As4GeSiZn2 in No. 121, p-type transport; r2SCAN + SOC (remark: The undoped crystal's own electrons and holes change the coefficient by 10 μV/K or more up to 10¹⁹ per cm³ at 300 K, up to 10²⁰ at 600 K and up to 10²⁰ at 900 K, and the second set's often at heavier doping and lower temperature too. Those values, of which some even have their sign reversed, hang on the overlap, and on giving electrons and holes the same relaxation time. r2SCAN can close a real gap. HSE06 gives these bands a gap of 0.35 eV); Seebeck coefficient at 900 K (doping 1e+18 per cm³): -29 μV/K; Seebeck coefficient at 900 K (doping 1e+19 per cm³): -6 μV/K; Seebeck coefficient at 900 K (doping 1e+20 per cm³): 150 μV/K; Seebeck coefficient at 900 K (doping 1e+21 per cm³): 112 μV/K
Al4BaBi2O12 in No. 87, absolute temperature 600 K; r2SCAN; cubic forces at classical thermal displacements percent of harmonic: 19; four phonon percent of heat carrying phonons scattering: 11; tunnelling percent of conductivity: 24
orthorhombic Se2Si, absolute temperature 300 K; r2SCAN+rVV10; median free path (heat carriers): 20 nm; median speed (heat carriers): 3.5 km/s; median lifetime (heat carriers): 6.1 ps
BaWTeO5F2 in P21/c; r2SCAN; rms displacement at 298 K (Ba, a): 0.125 Å; rms displacement at 298 K (Ba, b): 0.127 Å; rms displacement at 298 K (Ba, c): 0.123 Å; rms displacement at 298 K (W, a): 0.097 Å; rms displacement at 298 K (W, b): 0.099 Å; rms displacement at 298 K (W, c): 0.082 Å
Na2C6O4Br2·4H2O in P-1, holes; r2SCAN + SOC; Seebeck coefficient at 300 K (doping 1e+18 per cm³): 692 μV/K; Seebeck coefficient at 300 K (doping 1e+19 per cm³): 494 μV/K; Seebeck coefficient at 300 K (doping 1e+20 per cm³): 294 μV/K; Seebeck coefficient at 300 K (doping 1e+21 per cm³): 80 μV/K
F5Li2Mn in No. 15; r2SCAN+U and HSE06; strongest infrared line: 561 cm-1; strongest infrared line's intensity: 350 km/mol; total infrared intensity: 2505 km/mol; highest polar longitudinal frequency: 699 cm-1
B2Se7Tl2 in No. 15, absolute temperature 300 K; r2SCAN+rVV10; lattice thermal conductivity within one 100 nm grain (a): 0.54 W/(m K); lattice thermal conductivity within one 100 nm grain (b): 0.24 W/(m K); lattice thermal conductivity within one 100 nm grain (c): 0.41 W/(m K)
CuF6Fe in No. 148; HSE06; electronic permittivity: 3.51; refractive index: 1.87; birefringence: 0.054; reflectance below the gap: 0.092; electronic polarisability: 10.4 Å³ per formula unit
wurtzite AlP, free carriers (electrons); r2SCAN + SOC; highest power factor over relaxation time (300 K): 32 ×10¹⁰ W/(m K² s); highest power factor over relaxation time (600 K): 90 ×10¹⁰ W/(m K² s); highest power factor over relaxation time (900 K): 150 ×10¹⁰ W/(m K² s)
half-Heusler CoSnV in No. 216; r2SCAN; highest mode slope: 2.9 cm-1/GPa; highest mode Gruneisen parameter: 1.79; least Gruneisen parameter of modes from 50 cm-1: 1.79; bulk modulus: 163 GPa
CrO5TiY in No. 55, absolute temperature 300 K; r2SCAN+U; frequency below which heat is carried in 100 nm grains (50%): 92 cm-1; frequency below which heat is carried in 100 nm grains (90%): 320 cm-1
AsLa2O2PPd2 in No. 99, absolute temperature 600 K; r2SCAN (remark: metallic, and in good metals electrons carry most of the heat; the lattice part leaves out scattering by electrons, so may be too high); lattice thermal conductivity within one 100 nm grain (a): 1.8 W/(m K); lattice thermal conductivity within one 100 nm grain (b): 1.8 W/(m K); lattice thermal conductivity within one 100 nm grain (c): 0.52 W/(m K)
SeTeZn2 in No. 115; r2SCAN; Frohlich mass (hole): 0.45 m_e; Frohlich mass (electron): 0.13 m_e
B12H12K2 in No. 202, p-type transport; HSE06 + SOC (remark: The holes are so heavy that they may hop rather than move in bands, which the calculation assumes); Seebeck coefficient at 600 K (doping 1e+18 per cm³): 930 μV/K; Seebeck coefficient at 600 K (doping 1e+19 per cm³): 732 μV/K; Seebeck coefficient at 600 K (doping 1e+20 per cm³): 534 μV/K; Seebeck coefficient at 600 K (doping 1e+21 per cm³): 336 μV/K
AsSc3Te3 in No. 11, free carriers (electrons); r2SCAN + SOC (remark: The undoped crystal's own electrons and holes change the coefficient by 10 μV/K or more up to 10²⁰ per cm³ at 300 K, up to 10²¹ at 600 K and up to 10²¹ at 900 K, and the second set's often at heavier doping and lower temperature too. Those values hang on the overlap, and on giving electrons and holes the same relaxation time. r2SCAN can close a real gap); Seebeck coefficient at 900 K (doping 1e+18 per cm³): -22 μV/K; Seebeck coefficient at 900 K (doping 1e+19 per cm³): -23 μV/K; Seebeck coefficient at 900 K (doping 1e+20 per cm³): -27 μV/K; Seebeck coefficient at 900 K (doping 1e+21 per cm³): -46 μV/K
FeIn2O4 in I41/amd; r2SCAN+U (remark: without LO-TO splitting); highest zone-center phonon: 596 cm⁻¹
tetragonal CdP2; r2SCAN + SOC; undoped conductivity over relaxation time (a, 900 K): 0.00052 ×10¹⁸ per Ω m s
CuIn5S4Se4 in No. 111; r2SCAN+rVV10; highest phonon frequency: 361 cm-1; mean phonon frequency: 163 cm-1; Debye temperature of the mean phonon frequency: 313 K; widest phonon gap: 54 cm-1; zero point energy: 30.3 meV/atom; isochoric specific heat at 298 K: 0.302 J/(g K)
skutterudite IrP3; HSE06; electronic permittivity: 11.9; refractive index: 3.45; birefringence: 0.000; reflectance below the gap: 0.303; electronic polarisability: 12.2 Å³ per formula unit
F4Na2O2W in No. 60; r2SCAN (remark: without LO-TO splitting); highest zone-center phonon: 989 cm⁻¹
I2Yb in No. 164; r2SCAN + SOC (remark: The undoped crystal's own electrons and holes change the coefficient by 10 μV/K or more up to 10¹⁹ per cm³ at 300 K, up to 10²¹ at 600 K and up to 10²¹ at 900 K, and the second set's often at heavier doping and lower temperature too. Those values, of which some even have their sign reversed, hang on the gap, and on giving electrons and holes the same relaxation time. r2SCAN usually makes a gap too narrow. HSE06 gives these bands a gap of 2.43 eV; The holes are so heavy that they may hop rather than move in bands, which the calculation assumes); undoped Seebeck coefficient (300 K): -622 μV/K; undoped Seebeck coefficient (600 K): -328 μV/K; undoped Seebeck coefficient (900 K): -243 μV/K
Sr2CdUO6 in P21/c, electrons; r2SCAN + SOC (remark: The undoped crystal's own electrons and holes change the coefficient by 10 μV/K or more up to 10¹⁸ per cm³ at 900 K, and the second set's often at heavier doping and lower temperature too. Those values hang on the gap, and on giving electrons and holes the same relaxation time. r2SCAN usually makes a gap too narrow. HSE06 gives these bands a gap of 3.47 eV; The electrons are so heavy that they may hop rather than move in bands, which the calculation assumes); Seebeck coefficient at 600 K (doping 1e+18 per cm³): -813 μV/K; Seebeck coefficient at 600 K (doping 1e+19 per cm³): -614 μV/K; Seebeck coefficient at 600 K (doping 1e+20 per cm³): -415 μV/K; Seebeck coefficient at 600 K (doping 1e+21 per cm³): -211 μV/K
SiTe4Zr in No. 36; r2SCAN+rVV10 and r2SCAN; largest shear thickness coupling k2: 3.4 %; largest clamped film e31f: 0.21 C/m²; largest harvesting figure: 0.36 GPa
O5V2 in No. 62, p-type transport; r2SCAN + SOC; Seebeck coefficient at 900 K (doping 1e+18 per cm³): 863 μV/K; Seebeck coefficient at 900 K (doping 1e+19 per cm³): 664 μV/K; Seebeck coefficient at 900 K (doping 1e+20 per cm³): 466 μV/K; Seebeck coefficient at 900 K (doping 1e+21 per cm³): 269 μV/K
Al8CoO16Zn3 in No. 115, absolute temperature 600 K; r2SCAN+U; lattice thermal conductivity (a): 12 W/(m K); lattice thermal conductivity (b): 12 W/(m K); lattice thermal conductivity (c): 12 W/(m K)
inverse spinel Mg2O4Ti in No. 74; r2SCAN; nearest neighbours (Ti–O): 1.92 Å; nearest neighbours (Mg–O): 1.96 Å
S3SeW2 in No. 6; r2SCAN+rVV10; rms displacement along one axis at 0 K (W): 0.027 Å; rms displacement along one axis at 0 K (Se): 0.036 Å; rms displacement along one axis at 0 K (S): 0.043 Å
N2TeTh2 in No. 139, free carriers (electrons); HSE06 + SOC; Seebeck coefficient at 600 K (doping 1e+18 per cm³): -772 μV/K; Seebeck coefficient at 600 K (doping 1e+19 per cm³): -573 μV/K; Seebeck coefficient at 600 K (doping 1e+20 per cm³): -375 μV/K; Seebeck coefficient at 600 K (doping 1e+21 per cm³): -176 μV/K
Al10Ba3GeO20 in No. 12; r2SCAN; nearest neighbours (Al–O): 1.74 Å; nearest neighbours (Ge–O): 1.86 Å; nearest neighbours (Ba–O): 2.59 Å
15R-SZn; r2SCAN; compliances at 0 K (S11 + S12): 6.31 1/TPa; compliances at 0 K (S13): -1.86 1/TPa; compliances at 0 K (S33): 7.83 1/TPa
AgH4MoNS4 in No. 82, p-type transport; r2SCAN + SOC (remark: The undoped crystal's own electrons and holes change the coefficient by 10 μV/K or more up to 10¹⁸ per cm³ at 900 K, and the second set's often at heavier doping and lower temperature too. Those values hang on the gap, and on giving electrons and holes the same relaxation time. r2SCAN usually makes a gap too narrow. HSE06 gives these bands a gap of 2.02 eV); Seebeck coefficient at 300 K (doping 1e+18 per cm³): 722 μV/K; Seebeck coefficient at 300 K (doping 1e+19 per cm³): 524 μV/K; Seebeck coefficient at 300 K (doping 1e+20 per cm³): 325 μV/K; Seebeck coefficient at 300 K (doping 1e+21 per cm³): 126 μV/K
Ag3Mg2O6Sb in No. 151; r2SCAN; strongest infrared line: 600 cm-1; strongest infrared line's intensity: 2183 km/mol; total infrared intensity: 6381 km/mol; highest polar longitudinal frequency: 727 cm-1